Computed values

We ran rev-vdW-DF2 on OH on Se's site in free-standing monolayer GeSe (puckered) and found that its favored charge state with the Fermi energy at the gap centre is -1 e.
When SiH4 adsorbed on Si-terminated MnP-type RhSi(011) (axes b < a < c) precovered with 4.4 CH2CHCH2 per nm² (slab area 1.58 × 10⁻¹⁴ cm² per cell) is calculated with r2SCAN+rVV10//rev-vdW-DF2 (remark: the same calculation in rev-vdW-DF2 missed its lab check on clean surfaces), the adsorption energy (negative values indicate binding) is -0.25 eV.